Simulation summary

At the PBEsol ΔSCF on HSE06 geometries level, an O atom (bonded to 2 Si at 1.60 to 1.71 Å with an angle of 128°; 2.2 Å from the defect's centre; 4.1 Å into the amorphous SiO2 from the interface at the Si face (0001) of 4H-SiC) at interstitial H (charge -1; 2.1 Å into the amorphous SiO2 from the interface at the Si face (0001) of 4H-SiC) in a stack of nitrided SiO2 on the (0001) and (000-1) faces of 4H-SiC (remark: atoms' shifts narrowly missed their lab check; one small model of the interface) shows a core-level O 1s binding-energy shift (relative to the mean line inside the amorphous SiO2 without the defect) of -2.00 eV, an initial-state part of the O 1s shift (relative to the mean line inside the amorphous SiO2 without the defect) of -1.67 eV and a final-state (screening) part of the O 1s shift (relative to the mean line inside the amorphous SiO2 without the defect) of -0.33 eV.

At the r2SCAN ΔSCF level, an O atom (neighbours Ga at 1.88 Å (which has 4 O), Ga at 1.89 Å (5 O), Ga at 1.92 Å (4 O); 2.36 Å from the defect) at interstitial H (charge -1; as H on metal; nearest metals Ga at 1.7 Å, Ga at 2.0 Å, In at 3.1 Å, In at 3.1 Å and In at 3.3 Å) in In-Ga-O in the amorphous phase (In:Ga at. ratio 1:1) (remark: not checked against measurements; a learned potential made the glass; usually not the lowest form at this charge; without the cell's charged background, about 0.2 eV higher per unit of positive charge) shows a core-level O 1s binding-energy shift (relative to its element's mean in the defect-free film) of 0.36 eV.

At the r2SCAN ΔSCF on r2SCAN+rVV10 geometries level, an O atom (bonded to C, and to Zn of the surface; O-C 1.17 Å, O-surface Zn 2.27 Å) of intact adsorbed Mo(CO)6 on ZnO(0001) (wurtzite, hydroxylated, 5.6 bridging OH/nm²) (coverage 0.92 × 10¹⁴ cm⁻²) (remark: not checked against measurements; the slab has an unscreened polarization field; a bond of the surface opens) shows a core-level O 1s binding-energy shift (relative to O bonded to C in gaseous hexacarbonylmolybdenum) of -3.65 eV, an initial-state part of the O 1s shift (relative to O bonded to C in gaseous hexacarbonylmolybdenum) of -2.20 eV and a final-state (screening) part of the O 1s shift (relative to O bonded to C in gaseous hexacarbonylmolybdenum) of -1.45 eV.

According to r2SCAN ΔSCF on r2SCAN+rVV10 geometries, an O atom (in CHO2; bonded to C; accepting 2 H bonds from O) of reacted HCOOH (split into CHO2 (on Hf) and H (on O)) on hydroxylated m-HfO2(001) slab with 7.6 bridge-bonded OH per nm² of surface (coverage 0.95 × 10¹⁴ cm⁻²) (remark: not checked against measurements; other products may be lower) has a core-level O 1s binding-energy shift (relative to O bonded to C in gaseous HCOOH) of -1.91 eV, an initial-state part of the O 1s shift (relative to O bonded to C in gaseous HCOOH) of -0.08 eV and a final-state (screening) part of the O 1s shift (relative to O bonded to C in gaseous HCOOH) of -1.83 eV.

According to LAK ΔSCF on r2SCAN geometries, the O atom (of those within 4 Å) whose 1s level changes most at an O vacancy holding one H (charge -1; with two electrons trapped on metals) in non-crystalline In–Ga–Zn oxide with [In]:[Ga]:[Zn] = 3:2:1 (remark: not checked against measurements; a learned potential made the glass; without the cell's charged background, about 0.2 eV higher per unit of positive charge; most sites may ionize in a larger cell; some sites include a lasting rearrangement of the glass; most sites are probably less stable than at charge +1) has a core-level O 1s binding-energy shift (relative to its element's mean in the defect-free film, mean over 32 sites) of -0.33 eV, a core-level O 1s binding-energy shift (relative to its element's mean in the defect-free film, lowest of 32 sites) of -1.06 eV, a core-level O 1s binding-energy shift (relative to its element's mean in the defect-free film, highest of 32 sites) of 0.76 eV, a core-level O 1s binding-energy shift (relative to its element's mean in the defect-free film, mean over the 8 sites where it's bonded to 2 In and 1 Ga) of -0.41 eV, a core-level O 1s binding-energy shift (relative to its element's mean in the defect-free film, mean over the 3 sites where it's bonded to 2 In, 1 Ga and 1 Zn) of 0.09 eV and a core-level O 1s binding-energy shift (relative to its element's mean in the defect-free film, mean over the 4 sites where it's bonded to 3 In) of -0.90 eV.

At the LAK ΔSCF on r2SCAN geometries level, an O atom (neighbours Zn at 1.90 Å (which has 4 O), Zn at 1.95 Å (4 O), In at 2.08 Å (5 O), Zn at 2.15 Å (3 O); 3.63 Å from the defect) at an O vacancy with one H 4.3 Å away (charge +1; as H on metal; the missing O was bonded to 2 In and 1 Ga; the metals nearest to the vacant site are Ga at 1.9 Å, In at 2.4 Å, In at 2.9 Å, Zn at 3.3 Å and Zn at 4.0 Å) in amorphous InGaZnO4 of low density (4.75 g/cm³) (remark: not checked against measurements; a learned potential made the glass; without the cell's charged background, about 0.2 eV higher per unit of positive charge) shows a core-level O 1s binding-energy shift (relative to its element's mean in the defect-free film) of -0.23 eV.

At the r2SCAN ΔSCF on r2SCAN+rVV10 geometries level, an O atom (in CH2O; bonded to C, and to 2 Rh of the surface) of the adsorbed product of the step OMe* → H2C=O* + H* (earlier: OMe is adsorbed alone) on bare Rh(111) surface (coverage 1.01 × 10¹⁴ cm⁻²) (remark: not checked against measurements; the product may have lower forms) shows a core-level O 1s binding-energy shift (relative to O bonded to H and C in gaseous MeOH, after adding the adsorbate-free surface's work function) of -3.51 eV, an initial-state part of the O 1s shift (relative to O bonded to H and C in gaseous MeOH, after adding the adsorbate-free surface's work function) of 1.82 eV and a final-state (screening) part of the O 1s shift (relative to O bonded to H and C in gaseous MeOH, after adding the adsorbate-free surface's work function) of -5.33 eV.

At the LAK ΔSCF on r2SCAN geometries level, an O atom (neighbours Ga at 1.85 Å (which has 4 O), Ga at 1.87 Å (4 O), Ga at 1.95 Å (5 O); 3.12 Å from the defect) at an O vacancy (charge 0; the missing O was bonded to 3 Ga; nearest metals Ga at 1.6 Å, Ga at 1.7 Å, Ga at 1.8 Å, Ga at 3.2 Å and Ga at 3.4 Å) in Ga2O3 with an amorphous structure (remark: not checked against measurements; a learned potential made the glass) shows a core-level O 1s binding-energy shift (relative to its element's mean in the defect-free film) of 0.01 eV.